Calculated properties

Compound; Space group; Case; Theory; Remark; Result
Zn3MgS3Te; P3m1; -; r²SCAN+D4; -; conduction-band effective mass 0.19 m_e
NiCo2Ru2; P2/m; -; r2SCAN; without LO-TO splitting; ω_max(Γ) 279 cm⁻¹
Ni2As; P4/nmm; -; PET-OMat-S (machine-learned potential); -; volume per atom 13 Å³/atom
In2AgPSe2; I-4m2; biaxial ε∥ = +1%, (001) plane; r2SCAN; -; "ΔE vs. the undeformed cell 0.983 meV per atom; ⟨σ∥⟩ (tension positive) 0.572 GPa"
Bi2Au2CaBa; P-3m1; same cell size and shape as BaCaAu2Sb2; r2SCAN; -; DOS near EF (about ±0.2 eV) 0.077 states/eV per atom
lithium iron(III) oxide (LiFeO2); C2/m; -; LAK; -; total magnetic moment per atom 1.2 Bohr magnetons per atom
In3Hg2Cu3Te8; P-4; -; r2SCAN; without LO-TO splitting; ω_max(Γ) 169 cm⁻¹
NiAuCd2; R3m; -; PBEsol; -; ΔHf 0.1 eV atom⁻¹